Relaxed structures from a DFT study of these cases:
- the reaction Zr(Me2amd)2* + F* + H(Me2amd)(g) → Zr(Me2amd)3* + HF(g) (Me2amd = N,N'-dimethylacetamidinate) at a top Zr atom (originally bonded to 6 F) on β-ZrF4(-111)
- the reaction Zr(Me2amd)3* + F* → Zr vacancy + ZrF(Me2amd)3(g) (Me2amd = N,N'-dimethylacetamidinate) at a top Zr atom (originally bonded to 6 F) on β-ZrF4(-111)
- the reaction Zr* + 4 F* → Zr vacancy + ZrF4(g) at a top Zr atom (originally bonded to 6 F) on β-ZrF4(-111)
- the reaction Zr* + 4 F* + 3 H(Me2amd)(g) → Zr vacancy + ZrF(Me2amd)3(g) + 3 HF(g) (Me2amd = N,N'-dimethylacetamidinate) at a top Zr atom (originally bonded to 6 F) on β-ZrF4(-111)
- the etch reaction ZrF4(s) + 3 H(Me2amd)(g) → ZrF(Me2amd)3(g) + 3 HF(g) (Me2amd = N,N'-dimethylacetamidinate) of bulk ZrF4 (C2/c)
- a top Zr atom (originally bonded to 6 F) carrying 2 Me2amd (the surface has 2 F fewer; Me2amd = N,N'-dimethylacetamidinate) on β-ZrF4(-111)
- a top Zr atom (originally bonded to 6 F) carrying 3 Me2amd (the surface has 3 F fewer; Me2amd = N,N'-dimethylacetamidinate) on β-ZrF4(-111)

They can include metastable forms and reference structures, such as a clean host or a free molecule. Learned potentials proposed many of the starting structures, and made any amorphous part.

A slab (C12F105H27N6Zr27), relaxed in r2SCAN+rVV10 with the first 40 atoms held:
177
Lattice="12.5928 0 0 -5.6259 14.2797 0 0 0 30" pbc="T T F"
F 6.562 5.092 6
F 6.148 13.282 6.018
F -0.37 8.184 6.238
F 1.135 10.67 6.421
F 6.27 8.835 6.526
F -0.159 4.394 6.559
F 0.443 13.901 6.705
F 3.51 0.959 6.776
F 0.489 1.557 6.794
F 4.364 11.042 6.801
F -3.847 11.376 6.829
F 8.179 2.036 6.931
F 2.119 6.652 6.933
F -2.265 6.295 7.135
F 5.268 2.695 7.272
Zr 12.093 0.12 7.498
Zr 0.02 9.569 7.461
F -1.667 10.677 7.642
F 10.385 1.208 7.726
Zr 5.885 4.556 7.659
F 4.163 5.598 7.713
Zr 5.387 9.849 7.846
Zr 4.942 0.502 7.925
Zr -1.109 5.087 8.024
F 9.955 3.728 8.215
F 3.912 8.376 8.154
F -2.123 13.208 8.306
F -4.617 13.315 8.34
F 6.993 10.913 8.529
F 7.528 3.866 8.616
F 1.436 8.527 8.563
Zr -3.421 11.593 8.655
F 5.202 13.104 8.728
Zr 8.681 2.07 8.759
F 0.542 6.084 8.799
Zr 2.582 6.747 8.757
F -1.248 8.412 8.835
F 6.688 1.378 8.873
F 6.454 6.139 8.859
F 0.396 10.797 9.154
F 6.273 8.595 9.326
F -3.409 9.624 9.393
F 0.071 13.381 9.409
F 8.819 0.091 9.457
F -0.057 1 9.462
F 3.901 1.621 9.543
F -0.37 3.671 9.512
F 4.998 4.024 9.559
F 4.439 10.845 9.564
F 2.665 4.788 9.768
F -1.925 6.085 9.79
F 4.347 6.827 10.081
F 8.31 7.291 10.116
F 10.346 2.053 10.206
F -1.758 11.54 10.189
F 2.18 12.135 10.197
Zr -2.398 8.036 10.431
Zr 4.093 12.698 10.375
F -4.298 12.094 10.616
Zr 6.276 7.124 10.707
F 1.841 7.38 10.696
F 7.982 2.579 10.794
Zr 3.658 3.189 10.838
F 1.618 2.741 10.911
Zr 0.168 11.885 10.85
Zr -0.394 2.249 10.995
F 6.994 5.172 11.147
F -0.508 8.082 11.148
F 5.959 13.062 11.148
F 5.638 2.885 11.546
F 0.894 9.974 11.481
F 5.684 8.961 11.601
F -2.613 9.401 11.848
F -0.416 13.675 11.784
F 3.583 14.039 11.918
F 0.467 0.656 11.992
F 4.105 11.428 12.006
F -0.546 3.953 12.138
F 9.366 4.249 12.057
F -2.584 6.76 12.149
F 3.529 1.683 12.241
F 3.185 9.103 12.179
F -3.016 13.612 12.329
Zr 7.339 3.652 12.443
F 3.555 4.431 12.393
F 5.192 6.491 12.383
F 7.493 7.457 12.405
F -0.918 11.338 12.545
Zr -4.962 12.84 12.528
F 10.922 1.787 12.62
Zr 1.11 8.132 12.564
F 1.511 12.172 12.563
F -0.062 6.363 12.694
F 2.625 6.757 12.874
F 6.34 11.217 13.034
F -3.776 11.219 13.109
Zr 4.783 9.785 13.222
Zr -1.754 5.235 13.317
F 8.245 2.079 13.453
Zr 4.23 0.051 13.552
F 5.751 4.254 13.588
F -0.761 8.861 13.565
F 5.598 13.637 13.608
F 5.683 1.366 13.662
Zr 9.734 0.614 13.813
F 7.949 5.254 13.758
F 1.632 9.757 13.925
Zr -2.089 10.407 14.004
Zr 4.085 5.814 14.087
F 9.088 8.825 14.113
F 4.198 8.093 14.187
F 6.485 8.971 14.255
F -4.654 13.397 14.314
F 10.2 3.73 14.359
F -2.065 12.511 14.411
F 2.234 5.001 14.491
Zr 7.84 7.28 14.467
F 3.717 10.947 14.512
F 0.267 13.316 14.531
F 2.849 13.467 14.462
Zr 1.564 11.707 14.588
F 9.85 6.482 14.666
F 1.106 7.444 14.656
F -0.355 5.105 14.777
H 1.007 2.584 14.931
F 5.998 6.484 14.875
F 3.297 0.94 14.951
F -0.229 10.888 15.04
H 5.171 2.662 15.397
F 10.134 1.148 15.58
N 4.415 4.53 15.894
F -2.539 10.293 15.857
C 0.796 2.51 15.999
H -0.277 2.33 16.126
C 5.164 3.341 16.242
Zr 1.106 5.881 16.158
N 3.479 6.521 16.199
H 3.139 8.575 16.213
H 1.35 1.645 16.367
F 7.938 7.457 16.364
F 1.992 11.802 16.438
H 6.2 3.58 16.509
N 1.226 3.737 16.63
C 4.224 5.499 16.74
C 3.675 7.84 16.804
H 4.732 8.122 16.827
H 1.423 9.432 16.823
H 10.753 4.13 16.85
H 4.693 2.828 17.085
H 9.709 5.53 17.07
N -0.801 5.87 17.269
C -1.971 5.044 17.429
N 0.466 7.671 17.381
H -0.222 9.679 17.368
H -2.293 8.598 17.461
C 0.682 9.091 17.541
C -0.733 7.146 17.627
H 3.274 7.869 17.82
C 1.352 3.917 17.931
H 5.889 5.967 17.945
C 4.873 5.576 18.077
N 1.79 5.146 18.214
C -1.874 7.918 18.208
H 0.782 1.938 18.537
H 4.95 4.585 18.52
H 10.463 4.76 18.478
H -2.668 7.256 18.544
H 1.067 9.337 18.539
H 4.336 6.233 18.754
C 0.973 2.915 18.973
H -1.531 8.529 19.044
H 0.063 3.253 19.477
C 1.628 5.674 19.546
H 2.046 6.68 19.589
H 1.749 2.829 19.735
H 0.572 5.751 19.844
H 2.144 5.064 20.296

A slab (C12F105H27N6Zr27), relaxed in r2SCAN+rVV10 with the first 40 atoms held:
177
Lattice="12.5928 0 0 -5.6259 14.2797 0 0 0 30" pbc="T T F"
F 6.562 5.092 6
F 6.148 13.282 6.018
F -0.37 8.184 6.238
F 1.135 10.67 6.421
F 6.27 8.835 6.526
F -0.159 4.394 6.559
F 0.443 13.901 6.705
F 3.51 0.959 6.776
F 0.489 1.557 6.794
F 4.364 11.042 6.801
F -3.847 11.376 6.829
F 8.179 2.036 6.931
F 2.119 6.652 6.933
F -2.265 6.295 7.135
F 5.268 2.695 7.272
Zr 12.093 0.12 7.498
Zr 0.02 9.569 7.461
F -1.667 10.677 7.642
F 10.385 1.208 7.726
Zr 5.885 4.556 7.659
F 4.163 5.598 7.713
Zr 5.387 9.849 7.846
Zr 4.942 0.502 7.925
Zr -1.109 5.087 8.024
F 9.955 3.728 8.215
F 3.912 8.376 8.154
F -2.123 13.208 8.306
F -4.617 13.315 8.34
F 6.993 10.913 8.529
F 7.528 3.866 8.616
F 1.436 8.527 8.563
Zr -3.421 11.593 8.655
F 5.202 13.104 8.728
Zr 8.681 2.07 8.759
F 0.542 6.084 8.799
Zr 2.582 6.747 8.757
F -1.248 8.412 8.835
F 6.688 1.378 8.873
F 6.454 6.139 8.859
F 0.396 10.797 9.154
F 6.252 8.586 9.335
F -3.399 9.62 9.414
F 0.071 13.395 9.402
F 8.822 0.105 9.465
F -0.077 1.02 9.478
F -0.37 3.682 9.518
F 4.99 3.994 9.544
F 4.415 10.848 9.535
F 3.882 1.608 9.552
F 2.646 4.771 9.696
F -1.946 6.069 9.774
F 4.343 6.803 10.107
F 10.334 2.084 10.205
F 8.299 7.287 10.154
F -1.763 11.557 10.179
F 2.167 12.165 10.179
Zr -2.395 7.996 10.433
Zr 4.09 12.699 10.371
F -4.302 12.096 10.606
F 1.913 7.303 10.734
F 7.977 2.631 10.817
Zr 3.651 3.191 10.833
Zr 6.245 7.149 10.751
Zr 0.163 11.912 10.832
Zr -0.413 2.274 11.018
F 1.598 2.777 10.957
F -0.447 8.034 11.079
F 6.813 5.181 11.209
F 5.955 13.035 11.153
F 0.971 9.99 11.394
F 5.611 2.873 11.566
F 5.767 9.013 11.628
F -2.552 9.369 11.849
F -0.456 13.674 11.768
F 3.587 14.027 11.926
F 0.429 0.65 11.994
F 4.087 11.405 11.952
F -0.6 4.029 12.126
F 3.247 9.025 12.137
F 9.23 4.357 12.183
F 3.564 4.635 12.216
F -2.42 6.748 12.169
F 3.503 1.738 12.287
F -3.041 13.636 12.325
F 7.513 7.344 12.424
Zr 1.156 8.215 12.428
Zr 7.315 3.67 12.484
F 5.087 6.696 12.52
F -0.893 11.275 12.503
F 1.483 12.158 12.55
Zr -4.969 12.826 12.52
F 10.875 1.819 12.607
F 0.084 6.478 12.892
F -3.776 11.175 13.039
F 6.319 11.268 13.103
Zr 4.777 9.816 13.249
F 2.512 6.912 13.257
F 8.209 2.091 13.481
Zr -1.626 5.279 13.49
F -0.683 8.825 13.52
Zr 4.214 0.018 13.552
F 5.601 4.246 13.597
F 5.601 13.688 13.625
F 5.657 1.331 13.671
Zr 9.707 0.626 13.831
F 7.75 5.204 13.929
F 1.648 9.664 13.911
H 1.137 2.422 13.98
Zr -2.101 10.348 13.961
Zr 4.055 5.678 14.143
F 9.095 8.744 14.078
F 6.523 8.95 14.192
F -2.072 12.446 14.348
F -4.653 13.277 14.336
F 10.233 3.726 14.385
F 2.387 4.523 14.395
F 3.647 11.139 14.393
Zr 7.748 7.264 14.516
F 4.114 8.569 14.544
F 0.228 13.278 14.533
F 2.756 13.539 14.459
Zr 1.558 11.686 14.586
H -0.46 2.59 14.74
F 9.738 6.426 14.687
F 3.216 0.832 14.949
C 0.545 2.19 14.876
H 0.487 1.105 14.951
F -0.353 5.213 14.963
F 5.831 6.548 14.957
F -0.226 10.821 15
H 4.596 2.655 15.167
F 10.091 1.13 15.606
F 3.041 6.553 15.626
H 0 7.946 15.683
F -2.561 10.257 15.799
H 6.079 3.277 15.882
N 1.149 2.798 16.027
C 4.998 3.177 16.025
N 4.319 4.472 16.151
H 1.64 8.339 16.22
F 7.904 7.494 16.393
F 1.943 11.766 16.436
H 0.944 0.176 16.579
Zr 1.953 4.789 16.58
C 0.672 7.965 16.551
H 4.812 2.556 16.905
C 1.678 2.146 17.054
H 6.746 4.891 17.129
N 0.857 6.657 17.135
H -2.221 5.725 17.242
C 4.622 5.126 17.341
H -1.712 7.42 17.301
H 0.263 8.681 17.27
C 1.476 0.697 17.368
H 2.435 0.198 17.514
H -1.331 3.406 17.613
C -0.151 5.969 17.66
C -1.567 6.439 17.747
N 2.387 2.972 17.814
C 6.024 5.291 17.835
N 0.244 4.76 18.044
N 3.58 5.553 17.968
H 6.24 6.351 17.98
H 0.907 0.602 18.297
C -0.714 3.761 18.449
H -0.18 2.899 18.849
H 6.159 4.792 18.798
H -1.883 6.478 18.793
H 3.83 7.414 18.893
C 2.823 2.659 19.144
H -1.38 4.132 19.235
C 3.642 6.369 19.157
H 2.962 1.585 19.299
H 3.78 3.148 19.347
H 2.679 6.32 19.662
H 4.426 6.039 19.844
H 2.113 3.022 19.9

A slab (C12F105H27N6Zr27), relaxed in r2SCAN+rVV10 with the first 40 atoms held:
177
Lattice="12.5928 0 0 -5.6259 14.2797 0 0 0 30" pbc="T T F"
F 6.562 5.092 6
F 6.148 13.282 6.018
F -0.37 8.184 6.238
F 1.135 10.67 6.421
F 6.27 8.835 6.526
F -0.159 4.394 6.559
F 0.443 13.901 6.705
F 3.51 0.959 6.776
F 0.489 1.557 6.794
F 4.364 11.042 6.801
F -3.847 11.376 6.829
F 8.179 2.036 6.931
F 2.119 6.652 6.933
F -2.265 6.295 7.135
F 5.268 2.695 7.272
Zr 12.093 0.12 7.498
Zr 0.02 9.569 7.461
F -1.667 10.677 7.642
F 10.385 1.208 7.726
Zr 5.885 4.556 7.659
F 4.163 5.598 7.713
Zr 5.387 9.849 7.846
Zr 4.942 0.502 7.925
Zr -1.109 5.087 8.024
F 9.955 3.728 8.215
F 3.912 8.376 8.154
F -2.123 13.208 8.306
F -4.617 13.315 8.34
F 6.993 10.913 8.529
F 7.528 3.866 8.616
F 1.436 8.527 8.563
Zr -3.421 11.593 8.655
F 5.202 13.104 8.728
Zr 8.681 2.07 8.759
F 0.542 6.084 8.799
Zr 2.582 6.747 8.757
F -1.248 8.412 8.835
F 6.688 1.378 8.873
F 6.454 6.139 8.859
F 0.396 10.797 9.154
F 6.253 8.586 9.335
F -3.398 9.62 9.415
F 0.072 13.393 9.399
F 8.822 0.106 9.464
F -0.077 1.021 9.479
F 3.881 1.608 9.55
F -0.373 3.684 9.522
F 4.989 3.993 9.543
F 4.417 10.848 9.535
F 2.646 4.772 9.697
F -1.946 6.069 9.774
F 4.343 6.802 10.108
F 10.333 2.084 10.206
F 8.3 7.286 10.154
F -1.762 11.558 10.18
F 2.169 12.163 10.175
Zr -2.394 7.995 10.434
Zr 4.09 12.701 10.371
F -4.304 12.095 10.606
F 1.915 7.303 10.734
F 7.975 2.633 10.817
Zr 3.649 3.19 10.832
Zr 6.245 7.148 10.751
Zr 0.164 11.912 10.831
Zr -0.414 2.274 11.019
F 1.596 2.777 10.956
F -0.446 8.029 11.078
F 6.808 5.18 11.21
F 5.954 13.041 11.155
F 0.966 9.988 11.394
F 5.608 2.874 11.567
F 5.764 9.01 11.628
F -2.548 9.371 11.849
F -0.448 13.679 11.764
F 3.585 14.026 11.927
F 0.432 0.653 11.996
F 4.089 11.406 11.95
F -0.597 4.025 12.134
F 3.247 9.027 12.136
F 9.224 4.36 12.185
F 3.557 4.628 12.222
F -2.417 6.749 12.171
F 3.503 1.733 12.28
F -3.036 13.63 12.318
F 7.514 7.344 12.422
Zr 1.157 8.212 12.428
Zr 7.312 3.67 12.486
F 5.088 6.689 12.523
F -0.893 11.281 12.505
F 1.488 12.154 12.544
Zr -4.968 12.829 12.521
F 10.875 1.815 12.608
F 0.091 6.471 12.889
F -3.777 11.176 13.043
F 6.319 11.271 13.103
Zr 4.776 9.82 13.248
F 2.517 6.915 13.256
Zr 4.215 0.016 13.546
F 8.206 2.09 13.48
Zr -1.623 5.282 13.492
F -0.681 8.822 13.52
F 5.593 4.233 13.609
F 5.598 13.688 13.632
F 5.651 1.333 13.679
Zr 9.704 0.626 13.832
F 7.738 5.204 13.927
F 1.649 9.665 13.908
H 1.107 2.381 14.032
Zr -2.101 10.347 13.961
Zr 4.052 5.67 14.144
F 9.095 8.742 14.075
F 6.522 8.952 14.187
F -4.649 13.292 14.332
F 10.243 3.72 14.375
F 2.376 4.533 14.409
F 3.647 11.147 14.388
F -2.075 12.448 14.353
Zr 7.741 7.266 14.513
F 0.226 13.27 14.517
F 2.75 13.541 14.457
F 4.112 8.587 14.552
Zr 1.558 11.683 14.583
F 9.725 6.421 14.685
H -0.485 2.578 14.796
F 3.209 0.84 14.932
C 0.522 2.187 14.942
F -0.372 5.247 14.984
F 5.825 6.551 14.959
F -0.227 10.819 14.999
H 0.472 1.106 15.066
H 4.546 2.637 15.222
F 10.072 1.127 15.613
F 3.048 6.565 15.623
H 0.025 7.997 15.708
F -2.561 10.25 15.798
H 6.05 3.256 15.895
N 1.14 2.839 16.063
C 4.97 3.178 16.058
N 4.309 4.484 16.161
H 1.674 8.384 16.223
F 7.902 7.51 16.388
F 1.941 11.767 16.433
Zr 1.955 4.82 16.599
C 0.71 8.011 16.566
H 1.928 0.107 16.757
H -1.851 6.965 16.855
H 4.786 2.589 16.96
C 1.632 2.192 17.113
H 6.748 4.908 17.1
N 0.892 6.703 17.145
H 0.296 0.536 17.245
C 4.629 5.152 17.34
H 0.307 8.728 17.289
C 1.35 0.755 17.419
H 11.186 3.526 17.719
C -0.126 6.05 17.702
C 6.038 5.313 17.816
C -1.492 6.639 17.832
N 2.365 3.004 17.864
N 3.595 5.593 17.97
H 6.261 6.372 17.956
N 0.234 4.826 18.062
H -2.208 5.936 18.249
H 1.595 0.513 18.45
C -0.721 3.845 18.514
H -1.457 7.531 18.462
H 6.184 4.814 18.777
H 3.817 7.479 18.845
H -0.181 2.961 18.852
C 3.67 6.436 19.14
H 3.363 1.705 19.203
C 2.835 2.664 19.179
H -1.312 4.209 19.36
H 3.536 3.431 19.512
H 2.726 6.371 19.677
H 4.486 6.147 19.808
H 2.027 2.624 19.923

A slab (C12F105H27N6Zr27), relaxed in r2SCAN+rVV10 with the first 40 atoms held:
177
Lattice="12.5928 0 0 -5.6259 14.2797 0 0 0 30" pbc="T T F"
F 6.562 5.092 6
F 6.148 13.282 6.018
F -0.37 8.184 6.238
F 1.135 10.67 6.421
F 6.27 8.835 6.526
F -0.159 4.394 6.559
F 0.443 13.901 6.705
F 3.51 0.959 6.776
F 0.489 1.557 6.794
F 4.364 11.042 6.801
F -3.847 11.376 6.829
F 8.179 2.036 6.931
F 2.119 6.652 6.933
F -2.265 6.295 7.135
F 5.268 2.695 7.272
Zr 12.093 0.12 7.498
Zr 0.02 9.569 7.461
F -1.667 10.677 7.642
F 10.385 1.208 7.726
Zr 5.885 4.556 7.659
F 4.163 5.598 7.713
Zr 5.387 9.849 7.846
Zr 4.942 0.502 7.925
Zr -1.109 5.087 8.024
F 9.955 3.728 8.215
F 3.912 8.376 8.154
F -2.123 13.208 8.306
F -4.617 13.315 8.34
F 6.993 10.913 8.529
F 7.528 3.866 8.616
F 1.436 8.527 8.563
Zr -3.421 11.593 8.655
F 5.202 13.104 8.728
Zr 8.681 2.07 8.759
F 0.542 6.084 8.799
Zr 2.582 6.747 8.757
F -1.248 8.412 8.835
F 6.688 1.378 8.873
F 6.454 6.139 8.859
F 0.396 10.797 9.154
F 6.286 8.594 9.316
F -3.399 9.616 9.405
F 0.062 13.406 9.427
F 8.826 0.098 9.467
F -0.069 1.016 9.476
F 3.884 1.656 9.506
F -0.377 3.687 9.527
F 4.412 10.841 9.533
F 5.01 4.019 9.568
F 2.655 4.782 9.696
F -1.936 6.076 9.784
F 4.345 6.821 10.063
F 10.34 2.076 10.203
F 8.307 7.285 10.152
F -1.756 11.563 10.192
F 2.163 12.159 10.181
Zr -2.392 8.008 10.432
Zr 4.09 12.687 10.376
F -4.321 12.06 10.591
Zr 6.253 7.154 10.715
F 7.97 2.618 10.794
Zr 3.658 3.201 10.838
F 1.921 7.268 10.779
Zr 0.163 11.916 10.843
F 1.605 2.774 10.942
Zr -0.406 2.265 11.018
F -0.445 8.047 11.072
F 6.853 5.196 11.184
F 5.942 13.044 11.162
F 0.958 9.974 11.425
F 5.621 2.88 11.598
F 5.701 9.012 11.589
F -2.512 9.406 11.823
F -0.434 13.687 11.813
F 3.563 14.005 11.928
F 0.438 0.653 12.007
F 4.072 11.355 11.954
F 9.282 4.305 12.11
F 3.545 1.668 12.165
F -0.562 3.988 12.16
F -2.473 6.775 12.184
F 3.203 8.949 12.194
F 3.485 4.609 12.268
F -3.047 13.577 12.284
F 5.047 6.673 12.411
F 7.46 7.391 12.417
Zr 7.347 3.687 12.46
Zr 1.132 8.189 12.45
F -0.876 11.297 12.53
Zr -4.97 12.822 12.524
F 10.873 1.791 12.604
F 1.508 12.129 12.555
F 0.067 6.44 12.784
F -3.773 11.172 13.051
F 6.303 11.243 13.066
Zr 4.786 9.769 13.257
F 8.158 2.059 13.454
Zr -1.651 5.272 13.459
F 2.423 6.783 13.461
F -0.681 8.803 13.537
Zr 4.164 0.047 13.561
F 5.656 4.306 13.572
F 5.569 13.673 13.636
Zr 9.692 0.62 13.822
F 7.86 5.216 13.837
F 5.503 1.408 13.91
F 9.128 8.758 14.003
F 1.629 9.617 13.963
Zr -2.094 10.366 13.966
Zr 4.137 5.764 14.097
F 6.522 8.983 14.185
F -4.699 13.252 14.339
F 10.259 3.686 14.351
F 4.169 8.306 14.421
F 3.651 11.015 14.436
F -2.079 12.476 14.382
Zr 7.826 7.285 14.495
F 0.247 13.269 14.511
F 2.791 13.481 14.458
F 2.835 0.888 14.607
Zr 1.546 11.665 14.588
F 9.746 6.443 14.73
F 3.186 4.164 14.792
F 5.938 6.514 14.832
F -0.448 5.346 14.926
F -0.241 10.822 15.023
F 10.033 1.163 15.598
F -2.601 10.257 15.785
F 3.629 6.234 15.962
H 1.28 1.157 16.18
F 7.866 7.693 16.336
H 6.697 1.099 16.449
H 7.432 4.865 16.366
F 1.936 11.8 16.434
H 4.696 0.197 16.477
H -0.304 1.798 16.594
N 5.45 4.146 16.645
H 7.62 2.595 16.7
H -1.411 3.665 16.71
N 4.281 2.256 16.792
C 5.478 2.811 16.797
C 0.744 1.766 16.904
H -0.046 6.809 16.853
C 6.741 2.034 17.01
N 1.329 3.086 16.956
H 3.101 0.578 17.119
Zr 3.258 4.249 17.131
C 6.598 4.914 17.082
C 4.147 0.865 17.154
H 6.31 5.955 17.193
C 0.596 4.151 17.252
N 1.328 5.267 17.28
H 1.57 7.314 17.343
C 0.786 6.578 17.524
C -0.869 4.094 17.555
H -1.272 5.083 17.757
H 0.78 1.254 17.876
H 4.321 7.628 17.881
H 6.858 1.772 18.066
H 6.982 4.574 18.05
H 4.532 0.664 18.162
H -1.046 3.448 18.418
H 0.439 6.709 18.557
N 3.95 5.767 18.701
C 4.153 7.186 18.862
N 3.317 3.734 19.264
H 3.293 7.695 19.314
H 2.575 1.825 19.537
H 5.036 7.404 19.475
C 3.549 4.987 19.681
C 2.737 2.731 20.12
H 1.766 3.034 20.535
H 3.393 2.469 20.96
C 3.308 5.436 21.088
H 2.247 5.666 21.221
H 3.877 6.334 21.319
H 3.563 4.651 21.798
